Calculated properties

DFT (r2SCAN) run on Au₅Al₄ (space group Immm) finished: net magnetic moment μ = 0.0 μ_B/atom
DFT-PBEsol run on BaRh₃Ge₂ (space group Imma) finished: γ (most stable face and termination) = 0.97 J/m2, WF of the most easily formed facet in its most stable termination = 2.18 eV
r2SCAN+rVV10 run on Pb2SbI (space group R-3m), (0001) surface finished: surface energy = 0.3 J/m2
HSE06+D3 run on PtAsS (space group Pbcn) finished: average volume per atom = 19 A^3/atom
the study of a defect (r2SCAN, against HSE06's band edges) run on ordered BeGeAs₁.₅P₀.₅ (space group C2), point defect Zn(Ge) finished: defect formation energy (DFE) with EF at the center of the band gap, under defect-favoring growth conditions = 0.60 eV, defect formation energy at mid-gap on the lowest-energy site under the most favorable growth conditions = 0.60 eV
DFT (r2SCAN) run on Sr4Ti3O10 (space group I4/mmm), interstitial Br finished: volume occupied by a single inserted Br atom = 30.3 Å³, Δμ_tot of the cell upon incorporation of a single Br atom = 1 Bohr magnetons
DFT (r2SCAN) run on LaNi₃Cu₂ (space group P6/mmm) finished: ρ = 8.47 g/cm^3, decomposition energy (negative if stable) = 1 meV atom⁻¹, cohesive energy = 4.50 eV per atom, density of states at the Fermi level = 0.56 per eV per atom
DFT (r2SCAN) run on Sc₆Te₂S₃ (space group C2/m) finished: ρ = 4.27 g/cm^3, decomposition energy (negative if stable) = 99 meV atom⁻¹, cohesive energy = 4.97 eV per atom, density of states at the Fermi level = 0.45 per eV per atom
DFT (r2SCAN) run on FeB-type lanthanum monosilicide, (210) surface (remark: on (210), next to La and Si) finished: DFT-r2SCAN reaction barrier for H₂ dissociation from the adsorbed molecular precursor = 0.07 eV, r2SCAN dissociative adsorption energy of H₂ (adjacent fragments) = -0.55 eV, ETS for H₂ dissociation in r2SCAN = -0.09 eV
DFT (r2SCAN) run on Li2C2O4 (space group P21/c), (10-2) surface finished: surface energy = 0.4 J/m2
DFT (r2SCAN) run on YMn₈Fe₄ (space group Cm) finished: shear modulus of elasticity = 65 GPa, Young's modulus = 154 GPa
DFT (r2SCAN) run on ThMn₄Al₈ (space group I4/mmm), (101) surface finished: surface energy = 1.6 J/m2
r2SCAN+D4 run on ZrTe5 (space group Cmcm), (041) surface finished: surface energy = 0.2 J/m2
DFT (r2SCAN) run on Sc₆N₅ (space group C2/m), (101̄) surface finished: surface energy = 1.4 J/m2
hybrid DFT (HSE06) run on Na₂Sn₂Ge₂O₇ (space group P3̄) finished: calculated smallest valence-to-conduction band separation at the same k-point = 3.79 eV, calculated band gap with SOC = 2.74 eV
GW (G₀W₀@r2SCAN) run on BiSc₃S₆ (space group P2₁/m), start: r²SCAN finished: calculated E_gap = 2.7 eV